crystal  space group  case  functional  remark  result
atomic O adsorbed on bare α-quartz SiO2(0001), closed by siloxane bridges  -  coverage 0.70 per nm²  r²SCAN+rVV10  not checked against measurements  binding energy to the surface (negative if bound) -0.11 eV; E_ads (vs. ½ O2) 2.72 eV
Hf dopant at the coincident-lattice interphase boundary between Cu(111) and body-centred cubic Ta(110)  -  one solute atom per 0.78 nm², matched at 14:10 surface cells, rotated by 10.2°, Ta strained by 3.1% and -2.7%  r2SCAN  this method missed its lab check; an idealized interface, with no sites tried inside the Ta; the conductor would break within itself first  Rice-Wang change in work of separation per solute atom, solute on the Cu fracture surface (negative if embrittling) 0.20 eV; ΔW_sep (solute on the Cu fracture surface) 0.04 J/m^2
an O vacancy holding one H in amorphous InGaZnO4 (cooled at 3 K/ps)  -  charge +1, with H bonded to In at 1.83 Å, In at 1.97 Å, and 2.67 Å from the nearest O  r2SCAN  a learned potential made the glass; this method's wavenumbers just missed their lab check  highest harmonic wavenumber of H 1510 cm⁻¹; Bader charge of the hydrogen atom -0.43 e
the gas-phase silylation HfCl4 + SiH4 → Hf(SiH3)Cl3 + HCl  -  -  PW6B95-D3(BJ)//ωB97X-D3(BJ)  not checked against measurements  molar reaction enthalpy Δ_rH at T = 298 K 198.3 kJ/mol
gas-phase reaction Mg(NHtBu)2 → Mg(NH2)(NHtBu) + Me2C=CH2  -  -  PBE0-D3(BJ)  not checked against measurements  ΔH(298 K) of reaction 69.6 kJ/mol; ΔS of reaction at T = 298 K and p = 1 bar 193 J/(mol K)
diamond cubic Si  Fd-3m  interstitial C, charge +1, 1 unpaired electron  PBEsol  from a small supercell, whose images affect the defect strongly  on-site force constant of C along the softest direction 2.8 eV/Å²; middle eigenvalue of the on-site force-constant matrix of C 24.3 eV/Å²; maximum principal value of the onsite force-constant tensor Φ_ii of the carbon atom 27.8 eV/Å²
polar Pca2₁ phase of HfO2 with 3.12 cat.% Sc and 3.12 cat.% Ta  -  stress-free, one quasi-random Hf30ScTaO64 cell  r2SCAN  not checked against measurements  ⟨ε_∞⟩ 4.74
Sr-substituted wurtzite Zn0.67Mg0.33O (4.17% cation-site substitution)  -  stress-free, one quasi-random Zn30Mg16Sr2O48 cell  r²SCAN+rVV10  not checked against measurements  longitudinal acoustic velocity along c (open circuit) 6.64 km s⁻¹
the reaction Rh(CH2CHCH2)(CO)2* → Rh(CH2CHCH2)(CO)* + CO* on Rh(111)  -  -  r²SCAN+rVV10//rev-vdW-DF2  the same calculation in rev-vdW-DF2 missed its lab check; the slab's lower magnetic state isn't used  intrinsic activation energy of the surface step, from the adsorbed reactant 0.24 eV; apparent activation energy relative to the gas-phase reactant -3.54 eV
the gas-phase silylation TiCpCl3 + SiH4 → Ti(SiH3)Cl3 + CpH  -  -  PBE0-D3(BJ)//ωB97X-D3(BJ)  not checked against measurements  molar reaction enthalpy Δ_rH at T = 298 K 182.2 kJ/mol
amorphous In-Ga-Zn oxide (In:Ga:Zn = 5:1:3)  -  O atom (bonded to 2 In and 2 Zn; 3.10 Å from the defect) (the lower in shift of 2 such) at an O vacancy (charge 0; the missing O was bonded to 3 In and 1 Zn; nearest metals Zn at 1.6 Å, In at 2.0 Å, In at 2.2 Å, In at 2.4 Å and In at 3.6 Å)  r2SCAN  not checked against measurements; a learned potential made the glass; it may ionize in a larger cell; with the core hole its sign may differ  O 1s XPS binding energy shift (initial-state approximation) referenced to the mean of all O sites in the defect-free film -0.15 eV; change in the atom's initial-state O 1s binding energy on introducing the defect 0.08 eV
Cu2Cd Laves phase  P63/mmc  -  r2SCAN  not checked against measurements  ρλ along the a axis at constant λ 8.94 ×10⁻¹⁶ Ω m²; ρλ along the c axis at constant λ 10.9 ×10⁻¹⁶ Ω m²; directionally averaged resistivity–mean free path product, constant-λ approximation 9.49 ×10⁻¹⁶ Ω m²
gas-phase dissociative electron attachment e⁻ + AlCl2(SMe) → AlCl2⁻ + SMe  -  -  CCSD(T)//ωB97X-D3(BJ)  not checked against measurements  thermodynamic energy threshold E_thr at 0 K 1.47 eV
free pair of neutral tin and lanthanum atoms  -  lowest electronic state found, head-on collision, by centre-of-mass energy  scalar-relativistic Hartree-Fock  not checked against measurements  minimum approach distance at an energy of 1000 eV 0.744 Å; minimum approach distance at an energy of 3000 eV 0.535 Å
NH3 adsorbed on diamond(100)-(2×1), with one H on each dimer atom  -  coverage 0.99 per nm², intact  RPA+rSE@PBEsol//r²SCAN+rVV10  not checked against measurements  binding energy to the surface (negative if bound) -0.13 eV
one Ti atom filling a single Mo vacancy 0.6 Å beneath the Si-terminated (110) facet of Mo3Si  -  -  BEEF-vdW on rescaled rev-vdW-DF2 geometries  the same calculation in rev-vdW-DF2 missed its lab check on pure metals  substitution energy of Ti for Mo relative to bulk Ti and bulk Mo -1.03 eV; energy of the impurity at this site relative to the same kind of site 4.1 Å deep (negative means more stable here) -0.25 eV